Computed values

At the PET-OMat, harmonic, on a structure that the potential relaxed and DFT didn't level, monoclinic NiCr2ZrO6 (P2/c) shows a lowest optical phonon at Γ (negative if imaginary) by a learned potential of 22 cm⁻¹, a highest phonon at Γ without the LO shift by a learned potential of 653 cm⁻¹, a lowest phonon among the waves that double the cell (negative if imaginary) by a learned potential of -9 cm⁻¹ and a top of the phonon spectrum by a learned potential of 706 cm⁻¹. According to r2SCAN+rVV10, hexagonal YZr2Te3 (P-6m2) (remark: the magnetic order is undecided) has a largest atomic moment of 0.32 μB, a magnetisation of 0.06 T, a size of the spin polarisation at Fermi level of 12 % and a lead of parallel spins over the best other order of 0.0 meV per magnetic atom. According to r²SCAN, CrNi2Ga2 (Pmma) has a volume of 13.5 Å³/atom. At the r2SCAN+rVV10 level, FePdAl2 (Fm-3m) shows a density of 6.83 g/cm³, an energy above competing phases of 46 meV/atom, a cohesive energy of 4.75 eV/atom and a states at Fermi level of 0.41 per eV per atom.